DFT results

Crystal & Space group & Method & Result \\
\hline
Li$_{2}$C$_{6}$H$_{4}$O$_{8}$S$_{2}$·2H$_{2}$O & P-1, #2 & r2SCAN with spin–orbit coupling & valence spin splitting 0.00 meV; valence spin splitting coefficient α 0.00 eV Å; conduction spin splitting 0.00 meV; conduction spin splitting coefficient α 0.00 eV Å \\
VCoPt$_{2}$ & P4/mmm, #123 & DFT-r2SCAN & log moment slope with log volume 1.42; hydrostatic bulk modulus 217 GPa \\
InRuF$_{6}$ & C2/m, #12 & r2SCAN+rVV10 & nearest neighbours (Ru–F) 1.97 Å; nearest neighbours (In–F) 2.07 Å \\
TaRhPdPt & I-4m2 & DFT-r2SCAN & interband ε2 (3 eV) 31; interband ε2 (5 eV) 9.8 \\
CaPuI$_{6}$ & R-3, #148 & DFT-HSE06 & computed band gap 1.20 eV \\
CsTl(SeO4)2 & R-3 & DFT-r2SCAN & energy of formation -0.98 eV per atom \\
Sr$_{2}$Au$_{3}$Ga & Fmmm, #69 & DFT-r2SCAN & absorption of a small sphere in water (400 to 700 nm) 29 μm²/μm³; absorption of a small sphere in water (700 to 1350 nm) 10 μm²/μm³ \\
CaAu$_{6}$Bi$_{2}$ & P3m1, #156 & DFT-r2SCAN & mean Bader charge (Ca) 1.48 e; mean Bader charge (Au) -0.36 e; mean Bader charge (Bi) 0.35 e \\
Sr$_{3}$Cu$_{2}$Fe$_{2}$O$_{5}$S$_{2}$ & I4/mmm, #139 & DFT-r2SCAN & mean Bader basin volume (Sr) 16.3 Å³; mean Bader basin volume (Cu) 12.6 Å³; mean Bader basin volume (Fe) 8.3 Å³; mean Bader basin volume (O) 13.0 Å³; mean Bader basin volume (S) 23.1 Å³ \\
TiPt$_{7}$Ge$_{2}$ & I4/mmm, #139 & DFT-r2SCAN & states at the Fermi level per eV per atom of its element (Ti 3d) 0.43; states at the Fermi level per eV per atom of its element (Pt 5d) 0.24; states at the Fermi level per eV per atom of its element (Ge 4s) 0.039; states at the Fermi level per eV per atom of its element (Ge 4p) 0.23 \\
UPdGa & P-62m, #189 & DFT-r2SCAN & states at the Fermi level 0.99 per eV per atom \\
Sr$_{2}$InIrO$_{6}$ & C2/m, #12 & r2SCAN shifted to the HSE06 gap & refractive index at long wavelengths 2.48; electronic permittivity 6.13; refractive index at 589 nm 2.15; birefringence at long wavelengths 0.188; birefringence at 589 nm 0.619; onset of direct absorption at 1 per μm 1.42 eV \\
Ba$_{2}$RuAuN & P4/mmm, #123 & r2SCAN+rVV10 & volume 24.6 Å³ per atom \\
LaSc$_{4}$Ag$_{5}$ & P4/mmm, #123 & DFT-r2SCAN & shear modulus 31.0 GPa; Young's modulus 82.4 GPa; Poisson ratio 0.33; density 6.72 g/cm³; hydrostatic bulk modulus 80.0 GPa; universal anisotropy index 0.61 \\
RbLiCoBr4 & P21/m & r2SCAN+U+rVV10 & hole mass (along b) 0.61 m_e; hole mass (at 4° from a) 4.3 m_e; hole mass (at 4° from the normal to the ab plane) 20 m_e \\
C$_{11}$H$_{12}$Cl$_{3}$N$_{2}$O$_{2}$PS & P-1, #2 & r2SCAN+rVV10 & volume 11.6 Å³ per atom \\
Mg$_{2}$CoNb$_{2}$O$_{8}$ & C2/c, #15 & r2SCAN+U & shear modulus 67.6 GPa; Young's modulus 177 GPa; Poisson ratio 0.31; density 4.86 g/cm³; hydrostatic bulk modulus 151 GPa; universal anisotropy index 0.22 \\
BaSrPd$_{4}$Sn$_{2}$ & P-6m2, #187 & DFT-r2SCAN & nearest neighbours (Pd–Sn) 2.71 Å; nearest neighbours (Sr–Pd) 3.10 Å; nearest neighbours (Ba–Pd) 3.28 Å \\
K$_{8}$AuI$_{3}$Br$_{4}$ & R-3m, #166 & r2SCAN+rVV10 & energy of formation -1.63 eV per atom \\
Bi2Sn6Se9 & Cmcm & r2SCAN+rVV10 & electron mass (along b) 0.095 m_e; electron mass (along a) 0.13 m_e; electron mass (along c) 7.6 m_e \\
V$_{12}$FeSn$_{3}$ & Pmmm, #47 & DFT-r2SCAN & site moments (Fe) -2.07 μB \\
KAsBrF$_{3}$ & P-1, #2 & DFT-r2SCAN & r2SCAN gap without the coupling 4.45 eV \\
C14H14CuN4O8 & P-1 & r2SCAN+rVV10 & elastic constant (C44) 6.7 GPa; elastic constant (C55) 15.6 GPa; elastic constant (C66) 6.3 GPa; elastic constant (C14) -7.1 GPa; elastic constant (C15) -5.4 GPa; elastic constant (C16) 1.5 GPa \\
LaPdGe$_{2}$ & Cmcm, #63 & DFT-r2SCAN & unscreened plasma energy of free electrons 4.41 eV; least unscreened plasma energy over polarisations 2.97 eV; lowest plasmon 13.17 eV; sunlight absorbed by an opaque piece 43 %; daylight through a 10 nm film 30 %; width of hyperbolic range 0.00 eV \\